Compound  Space group  System  Functional  Result
CoPd2PtTe6  R-3  at 0.5 GPa  HSE06  cell volume per atom 22.7 Å3/atom
W2MoHfSi4  Pmmm  -  PBEsol+DMFT  largest long-lived d-shell local moment in the paramagnetic state 0.101 μ_B; highest instantaneous on-site magnetic moment of the d electrons 1.712 μ_B; QP mass enhancement 1.029
Cd<sub>6</sub>S<sub>5</sub>Te  R3  uniaxial strain ∥ [1-100]: -0.5%  PBEsol  cell volume per atom 26.1 Å3/atom
Hf2ZrTiO8  P-42m  +1% biaxial strain in the (001) plane, other dimensions held  PBEsol  calculated lowest direct bandgap 3.376 eV
Ca<sub>3</sub>In<sub>2</sub>As<sub>4</sub>  C2/m  -  SOGGA  formation energy from the elements -0.73 eV/atom
PbBi<sub>2</sub>O<sub>6</sub>  P-31m  -  r2SCAN  cell volume per atom 16.1 Å3/atom
ZnGe3C2  P3m1  -  PET-MAD-S 1.6 (machine-learned potential)  elastic tensor component C<sub>44</sub> 45.84 GPa; Poisson's ratio from the Hill-averaged bulk and shear moduli 0.323; polycrystalline P-wave velocity 5.145 km s⁻¹; aggregate shear-wave velocity V<sub>S</sub> 2.630 km s⁻¹; Θ<sub>D</sub> (elastic) 353.4 K
SrGa<sub>2</sub>  P6/mmm  uniaxial strain ∥ [1-100]: +1.5%  r2SCAN  ⟨ε<sub>⊥</sub>⟩ -0.238 %
NiAgPd2In2  P3m1  -1% biaxial strain in the (11-20) plane  HISS  calculated band-gap energy 0.00 eV
Pt<sub>5</sub>InGe  P4/mmm  -0.75% (001) biaxial strain  HSE06  calculated band-gap energy 0.00 eV
BaRu2SnO6  P4/mmm  -  r2SCAN+rVV10  net spin moment 0.43 μB per atom
Cd2Hg2SeTe3  P3m1  -  HSE06  calculated lowest direct bandgap 0.221 eV
CsK<sub>2</sub>InBr<sub>4</sub>  I4/mmm  under an applied pressure of 2 GPa  PBEsol  CBM effective mass 0.41 m0
RaP<sub>2</sub>O<sub>6</sub>  P-31m  -  HSE06+BSE  binding energy E<sub>b</sub> of the lowest-energy direct exciton 0.690 eV; n at 589 nm including e–h interaction 1.789
La<sub>3</sub>Ru<sub>2</sub>Al<sub>3</sub>  C2/m  -  r2SCAN  density 6.086 g/cm³; average nearest-neighbor distance 2.736 Å; lattice parameter a 16.11 Å; cell length b 4.690 Å; cell parameter along the c axis 5.103 Å; lattice parameter β (conventional cell) 97.82 °
ordered Zr<sub>0.25</sub>Ti<sub>1.75</sub>N  Amm2  uniaxial strain ∥ [100]: +1.6%  PBEsol  calculated band-gap energy 0.00 eV
UIrGe<sub>2</sub>  Immm  -  LDA  cell volume per atom 18.0 Å3/atom
Pd7In  I4/mmm  at 7.5 GPa  GFN1-xTB (tight binding)  cell volume per atom 15.1 Å3/atom
delafossite CuNbN<sub>2</sub>  -  -  RPA@r2SCAN  formation energy from the elements -0.43 eV/atom
TlInCl<sub>6</sub>  C2  ε<sub>biax</sub> = -3.6% in the (001) plane, all other strains zero  rev-vdW-DF2  CBM effective mass 0.61 m0
WTi<sub>2</sub>Si<sub>2</sub>C<sub>5</sub>  R3m  under an applied pressure of 7.5 GPa  r2SCAN  cell volume per atom 11.6 Å3/atom
MnAu<sub>2</sub>  C2/m  -  PBEsol+DMFT  calculated band-gap energy 0.00 eV
ordered PbHgSe<sub>0.5</sub>Te<sub>1.5</sub>  P-4m2  -  LAK  calculated lowest direct bandgap 0.866 eV
Ag<sub>2</sub>CdZrSSe<sub>3</sub>  Amm2  -  r2SCAN  CBM effective mass 0.71 m0